DFT results

Compound	Symmetry	Case	Method	Calculated smallest direct gap [eV]
ScTaO4	P2_1/c, monoclinic	keeping the YTaO4 lattice	HSE	3.965